Calculated properties

a-InZnO (In:Zn = 2:1), O atom (bonded to 2 In and 2 Zn; 3.18 Å from the defect) at interstitial H (charge -1; as H on metal; nearest metals In at 1.9 Å, In at 2.0 Å, Zn at 2.5 Å, Zn at 2.8 Å and In at 3.0 Å); LAK on r2SCAN geometries (remark: such values missed their lab check; a learned potential made the glass; usually not the lowest form at this charge; the sign means little, as η is near 1); ¹⁷O quadrupolar coupling constant C_Q -0.93 MHz
Al(CH3)2Cp adsorbed on Al/Cu-terminated η2-CuAl(001) (axes b < c < a); detailed balance with unit sticking on rev-vdW-DF2 (remark: this method missed its lab check on binding energies); log10 of the thermal desorption rate constant k_des in s⁻¹ at 200 °C 2.6; log10 of the thermal desorption rate constant k_des in s⁻¹ at 300 °C 5.4; log10 of the thermal desorption rate constant k_des in s⁻¹ at 400 °C 7.3
InP, Pd_In, most favourable atomic arrangement for each defect charge; HSE06 hybrid DFT (remark: the spin is unsure); ε(0/-1) − E_VBM at ΔV/V = -1.5% (hydrostatic) 0.706 eV; ε(0/-1) − E_VBM at ΔV/V = +1.5% (hydrostatic) 0.714 eV; charge transition level ε(0/-1) relative to the VBM at -2% biaxial strain in the (001) plane, most favorable defect orientation 0.530 eV; charge transition level ε(0/-1) relative to the VBM at +2% biaxial strain in the (001) plane, most favorable defect orientation 0.517 eV; CTL (0/-1) from the valence band edge at -1% strain, [110] uniaxial loading, most favourable orientation 0.642 eV; CTL (0/-1) from the valence band edge at +1% strain, [110] uniaxial loading, most favourable orientation 0.627 eV
adsorbed iron cluster of 3 atoms on clean AlN(10-10), most stable 3D or vertical isomer; r2SCAN+rVV10 (remark: the heaped form may be barely stable, or a saddle); smallest Fe-Fe separation within the cluster 2.30 angstrom; nearest-neighbour distance to surface N 2.06 angstrom; Q_Bader of the cluster -0.06 e; sum of the Hirshfeld spin moments of the cluster atoms 10.0 μ_B; energy to detach the cluster from the support with its shape held frozen (positive if bound) 4.41 eV
aqueous Hf–N bond cleavage by HF and H3O⁺ in the HfF3-NH2 cluster model of an oxidized hafnium nitride surface, with 3 extra waters treated explicitly, 1 mol L⁻¹ preassembled etchant, metal first coordinates the incoming group; r2SCAN-D4/SMD//B3LYP-D4 (remark: this method missed its lab check; includes the metal's uptake of water; the metal may hold too few waters); relative Gibbs energy of the pre-reactive complex (25 °C, separated reactants as zero) -170.4 kJ mol⁻¹; activation free energy ΔG‡ from the isolated reactants to TS1 at 25 °C (H transfer with formation of the Hf-F bond) -149.5 kJ mol⁻¹; Gibbs energy with respect to the infinitely separated reactants of the intermediate with the bond intact and a new group other than water coordinated to the metal at 25 °C -187.5 kJ mol⁻¹; ΔG_TS2 (Hf-N breaking + 2 H transfers, T = 25 °C, relative to the free reactants) -141.9 kJ mol⁻¹; relative free energy of the product complex (PC) at 25 °C, with the sum of the isolated reactants set to zero -234.1 kJ mol⁻¹
galena (PbS) [Fm-3m], F on S's site; r2SCAN+rVV10; F–Pb nearest-neighbour bond length for charge +1 2.56 angstrom; off-center displacement of F (charge state +1) 0.69 angstrom
the reaction Al(CH3CH(CH2)CH3)3Cl* + NiCl* → Al(CH3CH(CH2)CH3)2Cl* + Ni(CH3CH(CH2)CH3)Cl* on Al-terminated NiAl(100); harmonic transition-state theory on optB88-vdW//rev-vdW-DF2 (remark: the same calculation in rev-vdW-DF2 missed its lab check on barriers); 200 °C forward rate constant per site at unit coverages, log10(k/s⁻¹) 4.2; 300 °C forward rate constant per site at unit coverages, log10(k/s⁻¹) 5.8; 400 °C forward rate constant per site at unit coverages, log10(k/s⁻¹) 6.8; log10 of the reverse rate coefficient in s⁻¹ per surface site at 300 °C, for unit coverages of the reacting species -1.9
TaSi2 [P6222], Re migration by the vacancy mechanism, on Ta's site, paired with a vacancy of Ta, rich limits set by the pure elements or spontaneous vacancies, ignoring other compounds; r2SCAN meta-GGA (remark: this method missed its lab check; an upper bound; diffusion in real samples may be far faster); Ea for diffusion, equilibrium cv, Ta-rich 8.99 eV; Ea for diffusion, equilibrium cv, Si-rich 7.61 eV
otherwise clean GaAs(001)-β2(2×4), reaction AsH3(g) + CH3* → AsH2* + CH4(g) (exchange with a surface group; the molecule's H atom bonds to the surface group's C atom, and the rest of the molecule stays on the surface) at a surface Ga atom at the trench's edge, a neighbouring As bears H, 2.55 nm² cell; transition-state theory on HSE06-D3(BJ)//r2SCAN+rVV10 (remark: not checked against measurements); log10 r (r in s⁻¹ per free site), from the gas phase at 1 Torr and 400 °C -1.4; log10 r (r in s⁻¹ per free site), from the gas phase at 1 Torr and 550 °C -0.7; log10 r (r in s⁻¹ per free site), from the gas phase at 1 Torr and 700 °C -0.2; base-10 logarithm of the rate constant (s⁻¹) at 400 °C, with the adsorbed state as the initial state 3.2; base-10 logarithm of the rate constant (s⁻¹) at 550 °C, with the adsorbed state as the initial state 4.8; base-10 logarithm of the rate constant (s⁻¹) at 700 °C, with the adsorbed state as the initial state 5.9
NO adsorbed on Mo(110) precovered with 1.8 CH2CHCHCH2 per nm², 1.12 nm² cell; r2SCAN+rVV10//rev-vdW-DF2 (remark: the same calculation in rev-vdW-DF2 missed its lab check on clean surfaces; the layer rearranges into a lower form than its reference); E_ads (negative if bound) -4.09 eV; adsorption energy relative to that on the clean surface (positive = destabilized) -0.13 eV
cubic Rh [Fm-3m], aluminum as a solute on the (111) face, substitutional Al in the topmost Rh layer at the base of a close-packed step (type B, triangular microfacet), Al–Al spacing 8.0 Å along the step, unreconstructed vicinal (332) with 12.3 Å terraces; DFT (PBEsol); Δz above the unrelaxed step-edge atoms -2.12 angstrom; lateral distance from the unrelaxed step edge (positive towards the lower terrace) 0.82 angstrom; shortest aluminum-rhodium distance 2.57 angstrom
diamond (111) slab with every top-layer C capped by a single H, band of the C-H stretch of CH bonded to three C (the higher in wavenumber of 2 such; 3 modes per cell) at the reacting site after the step C-H* + Hf(NMe2)4 → C-Hf(NMe2)3* + HNMe2, A_cell = 0.9 nm²; r2SCAN+rVV10 (remark: the product may have lower forms); intensity-weighted band centre (harmonic) 3011 cm-1; anharmonic frequency (Morse estimate) 2888 cm-1; harmonic vibrational frequency upon H-to-D isotopic substitution 2211 cm-1
amorphous In-Ga-Zn oxide (In:Ga:Zn = 5:1:3), O atom (neighbours Zn at 1.92 Å (which has 4 O), Zn at 2.06 Å (4 O), In at 2.13 Å (5 O), In at 2.37 Å (6 O); 2.03 Å from the defect) at an O vacancy (charge +2; the missing O was bonded to 1 In and 3 Zn; nearest metals Zn at 2.2 Å, In at 2.2 Å, Zn at 2.3 Å, Zn at 2.3 Å and In at 2.8 Å); r2SCAN meta-GGA (remark: such values missed their lab check; a learned potential made the glass); ¹⁷O quadrupolar coupling constant C_Q 2.11 MHz; electric-field-gradient (EFG) asymmetry η 0.21
In(CH3)(NH2)2 + NH3 → In(NH2)3 + CH4 (gas-phase protonolysis); transition-state theory with Eckart tunneling on ωB97M-V//ωB97X-D3(BJ) (remark: this method missed its lab check on rates); base-10 logarithm of the high-pressure-limit probability of reaction per collision at 100 °C -18.5; base-10 logarithm of the high-pressure-limit probability of reaction per collision at 200 °C -15.7; base-10 logarithm of the high-pressure-limit probability of reaction per collision at 300 °C -13.8; base-10 logarithm of the high-pressure-limit probability of reaction per collision at 400 °C -12.4
freestanding Hf0.5Zr0.5O2 membrane with (100) faces and 6 cation layers, derived from the polar oIII polymorph (Pca2_1), polar axis c, alternating Hf and Zr cation planes, 1×2 surface supercell, unpassivated, 2 Ga_Hf + 1 V_O per 51 Å² cell, dopants in the middle layers; r2SCAN+rVV10 (remark: not checked against measurements; the doped film is only metastable); average bond-vector distortion on doping, cation layer 1 counted from the higher-vacuum-level face of the undoped film 0.28 angstrom; average bond-vector distortion on doping, cation layer 2 counted from the higher-vacuum-level face of the undoped film 0.52 angstrom; average bond-vector distortion on doping, cation layer 3 counted from the higher-vacuum-level face of the undoped film 0.61 angstrom; average bond-vector distortion on doping, cation layer 4 counted from the higher-vacuum-level face of the undoped film 0.41 angstrom; average bond-vector distortion on doping, cation layer 5 counted from the higher-vacuum-level face of the undoped film 0.12 angstrom; average bond-vector distortion on doping, cation layer 6 counted from the higher-vacuum-level face of the undoped film 0.08 angstrom
α-quartz SiO2(0001) with 9.7 geminal silanols per nm², after adding 5.6 HF per nm², one impact of a neutral 25 eV Ar atom, incident along the normal, aimed at a point 0.1 Å from the highest Si atom, on a line that passes 0.63 Å from O 3.1 Å above the top and 0.63 Å from H 2.6 Å above the top, slab at 0 K, depths below the host's highest atom, negative above it; r2SCAN molecular dynamics (remark: the total energy wasn't well conserved; one trajectory, not a mean); slab kinetic energy at 1.2 fs 0.00 eV; slab kinetic energy at 7.1 fs 0.00 eV; slab kinetic energy at 13 fs 0.07 eV; slab kinetic energy at 20.4 fs 3.98 eV; slab kinetic energy at 30.3 fs 12.56 eV; slab kinetic energy at 41.2 fs 10.85 eV